DFT results

Crystal; Symmetry; System; Functional; Remark; net magnetic moment μ [μB/atom]
tetragonal MnCs2F2Cl4; I4/mmm; -; hybrid DFT (HSE06); -; 0.33
MnPd2In; Fm-3m; (110) surface, 6.7 Å film; DFT (PBEsol); -; 1.08
(10-10) hexagonal AlNiEr surface; P-62m; 6.0-Å-thick slab; DFT (PBEsol); -; 0.82
CoAuAgSn2; P3m1; (11-20) surface, 6.5 Å film; HSE03; -; 0.37
Zr2CrZn; P4/mmm; (110) surface, 9.2 Å film; BEEF-vdW; -; 0.39
Ti5Co4Cu; P4/mmm; (110) surface, 6.2 Å film; DFT (r2SCAN); doubtful; 0.00
tetragonal PtCoFe; I4mm; -; hybrid DFT (HSE06); -; 1.86
(10-10) hexagonal InFe3 surface; P63/mmc; 9.3-Å-thick slab; WC; -; 1.77
rhombohedral AlRuLa2O6; R-3; -; DFT (PBEsol); -; 0.10
Nb2Co2In; P4/mbm; (100) surface, 3.5 Å film; DFT (r2SCAN); -; 0.69
(100) monoclinic Co5Cr surface; C2/m; 7.3-Å-thick slab; DFT (PBEsol); doubtful; 0.89
cubic CeMg; Pm-3m; -; DFT (LDA); doubtful; 0.22
Al2MnGe; -; (001)-oriented slab, ~8 Å thick, indexed on the ordered crystal's axes, outermost Al replaced by Tl; DFT (PBEsol); -; 0.58
PdNi4; I4/mmm; (101) surface, 10.1 Å film; DFT (r2SCAN); -; 0.72
orthorhombic CuRb2Cl2Br2; Cmce; -; DFT (LDA); -; 0.14
Ta2CrS6; C2/m; -; HSE06+D3(BJ); -; 0.28
tetragonal Co4Mn2VTa; P4/mmm; -; DFT (PBEsol); -; 1.43
Hf3FeRh2; P4/mmm; -; DFT (r2SCAN); -; 0.18
(100) tetragonal Ag3MnSe4 surface; I-42m; 5.8-Å-thick slab; AM05; -; 0.25
MnFe2Co2; Fmmm; -; DFT (r2SCAN); -; 2.57
(10-11) trigonal U2PN2 surface; P-3m1; 8.7-Å-thick slab; PBEsol+SOC; doubtful; 0.40
FeB; Pnma; (001) surface, 7.9 Å film; DFT (r2SCAN); -; 1.03
ZnRh5; -; (101)-oriented slab, roughly 10 Å in thickness, a {331} face of the cubic parent, outermost rhodium substituted with cobalt; hybrid DFT (HSE06); -; 0.67
monoclinic ordered Fe8In0.5Ga0.5; C2/m; -; DFT (PBEsol); -; 1.89
NiCo2Ta; -; (100)-oriented slab, ~9 Å thick, outermost Co replaced by Ir; HISS; -; 0.49
(100) orthorhombic VCaO3 surface; Pnma; 10.6-Å-thick slab; HISS; -; 0.20
quadruple perovskite Al4Mn3YO12; -; -; DFT (PBEsol); not the ground state; 0.60
tetragonal MnScGe; P4/nmm; -; optB86b-vdW; -; 0.71
(10-10) hexagonal SnMn surface; P6/mmm; 16.9-Å-thick slab; DFT (PBEsol); -; 1.08
Fe2Mo; P63/mmc; (10-10) surface, 8.0 Å film; DFT (r2SCAN); -; 1.79
(001) monoclinic ferrous niobate surface; C2/m; 11.9-Å-thick slab; DFT (PBEsol); -; 0.44
(100) tetragonal Ni5Co4 surface; I4/mmm; 7.4-Å-thick slab; SOGGA; -; 1.14